Computed values

r2SCAN+rVV10 gives the reaction H2S(g) → S(surface) + H2(g) on NiAl(110) slab, initially bare, with S surface coverage of 8.7 atoms per square nanometre (0.92 nm² cell) (remark: this method missed its lab check; a rebuilt layer, which a real surface needn't reach) an average reaction energy from zero to this coverage of -1.43 eV.
B2GP-PLYP-D3(BJ)//ωB97X-D3(BJ) predicts that the gas-phase ion-pair formation e⁻ + Ti(SiH3)(OMe)3 → Ti(OMe)3⁺ + SiH3⁻ + e⁻ (remark: not checked against measurements) has a thermochemical reaction threshold ΔE(0 K) of 7.37 eV.
r2SCAN+rVV10 predicts that the band of the C-C stretch of CH bonded to two C and Hf (mixed with the bend of CH bonded to two C and Hf; the highest in wavenumber of 4 such; one mode per cell) at the reacting site after the step O-H* + Hf(MeCp)2Me(OMe) → O-Hf(MeCp)2(OMe)* + CH4 on OH-terminated α-Al<sub>2</sub>O<sub>3</sub>(0001) with 15.3 bridging OH nm⁻² (1.4 nm² cell) (remark: the product may have lower forms) has a d<sub>avg</sub> of the bonds involved in the stretching mode of 1.413 Å, a longitudinal interatomic force constant (Cartesian IFC) of the bond of 29.2 eV/Å² and a contribution of the assigned motion to the band of 39 %.
r2SCAN meta-GGA gives H<sub>i</sub>–P<sub>Si</sub> in sinoite (Si<sub>2</sub>N<sub>2</sub>O) (charge 0, C1 symmetry, local vibrational mode: the 3rd highest of 4, a bend or wag of H across its bond to P) (remark: may lie within the host's longitudinal optical band) a harmonic frequency ω of 1278 1/cm.
B2GP-PLYP-D3(BJ)//ωB97X-D3(BJ) predicts that the gas-phase dissociative electron attachment e⁻ + Co(CO)(NO)(CNMe) → Co(NO)(CNMe)⁻ + CO (CNMe: methyl isocyanide) (remark: not checked against measurements) has a thermochemical reaction threshold ΔE(0 K) of 0.50 eV.
r2SCAN+rVV10 gives one Ti atom on free-standing graphene with a single C vacancy (at the transition state for passing through) a distance from the sheet's mid-plane of 0.30 Å, a Bader partial charge of titanium of 1.77 e, a Hirshfeld-partitioned spin magnetization on Ti of 0.00 μ_B, a spin moment of the whole cell (N↑ − N↓) of 0 μ_B, a shortest Ti-C distance of 1.83 Å and a sheet distortion energy (E<sub>dist</sub>) of 3.39 eV.
harmonic transition-state theory on r2SCAN+rVV10//rev-vdW-DF2 predicts that the reaction cyclo[CH(SiH)CHCHCHCH]* → cyclo[CH(Si)CHCHCHCH]* + H* on Si-terminated hexagonal MoSi2(10-11) (remark: the same calculation in rev-vdW-DF2 missed its lab check on barriers) has a 200 °C forward rate constant, log10(k/s⁻¹) of 11.8, a 300 °C forward rate constant, log10(k/s⁻¹) of 12.0, a 400 °C forward rate constant, log10(k/s⁻¹) of 12.1 and a log10 of the reverse reaction rate per site in s⁻¹ at unit coverages and 300 °C of 6.9.
r2SCAN-D4//ωB97X-D3(BJ) predicts that the gas-phase silylation Nb((CH3)3CN)(N(CH3)2)3 + SiH4 → Nb((CH3)3CN)(N(CH3)2)2(SiH3) + HN(CH3)2 (remark: not checked against measurements) has a 298 K activation enthalpy for the singlet channel measured from the separated-reactant asymptote of 102.7 kJ/mol.
r2SCAN meta-GGA predicts that copper at the Σ5 (310)[001] symmetric tilt grain boundary in fcc rhodium (substituting for Rh 2.9 Å from the boundary plane, one solute atom per 0.91 nm²) (remark: this method missed its lab check) has a segregation energy ΔE<sub>seg</sub> from a bulk Rh substitutional site (negative if bound) of -0.11 eV.
PBEsol ΔSCF on r2SCAN+rVV10 geometries predicts that a C atom (bonded to H, O and 2 C) of intact adsorbed iPrOH on bare (-111) surface of monoclinic HfO<sub>2</sub> (coverage 0.76 per nm²) (remark: not checked against measurements) has a core-level C 1s binding-energy shift (relative to C bonded to H, O and 2 C in gaseous iPrOH) of -0.41 eV.
HSE06 hybrid DFT gives a Co<sub>i</sub> center in wurtzite GaN (P6<sub>3</sub>mc, #186) (net spin 3 μB at charge +2 and 2 μB at charge +1) (remark: such values missed their lab check) a full width at half maximum of the emission band at 0 K for electron capture at charge +2 of 0.42 eV.
r2SCAN meta-GGA gives Sn<sub>Ga</sub>–Mg<sub>Zn</sub> in InGaZnO<sub>4</sub> (P2/m, #10) (Ga and Zn ordered in rows, charge +1) (remark: such values missed their lab check, which had only other elements) an initial-state chemical shift of the zinc 2p binding energy for one atom 2.8 Å from the centre of the defect, referenced to the perfect lattice of 0.59 eV, an initial-state chemical shift of the gallium 2p binding energy for one atom 3.6 Å from the centre of the defect, referenced to the perfect lattice of 0.31 eV, an initial-state chemical shift of the zinc 2p binding energy for one atom 3.6 Å from the centre of the defect, referenced to the perfect lattice of 0.53 eV, an initial-state ΔE<sub>B</sub>(Ga 2p), defective minus perfect crystal, for a single atom 4.3 Å from the defect centre (lower signed value of 2 site types there) of 0.27 eV and an initial-state Ga 2p core-level shift (CLS, binding-energy scale) from pristine bulk for one atom in the shell 4.3 Å from the defect center, higher in value of the shell's 2 site classes of 0.52 eV.